Computed values

| formula | space group | system | theory | atomic volume [Å^3/atom] |
|---|---|---|---|---|
| KLuO2 | P63/mmc | at 10 GPa | PBEsol+D3(BJ) | 13.4 |
| EuLi4P3 | P4/mmm | - | optPBE-vdW | 17.2 |
| AgHg2GaTe4 | I-42m | -0.75% biaxial strain in the (001) plane | r2SCAN meta-GGA | 32.9 |
| AgAlGeS4 | I-4 | +1% uniaxial strain along [001] | PET-OMAD-S+D3(BJ) (machine-learned potential) | 20.8 |
| H4PbAsCl3 | R3 | - | PET-MAD-S 1.6+D3(BJ) (machine-learned potential) | 20.4 |
| ordered Mg0.6Cd0.2Zn0.2Se0.2Te0.8 | No. 8 | - | GGA-PBEsol | 30.9 |
| Ir3AgCu2 | P3m1 | +1% biaxial strain in the (10-10) plane | MACE-MPA-0 (machine-learned potential) | 14.4 |
| BaC5LaTi2 | No. 123 | - | r2SCAN meta-GGA | 15.9 |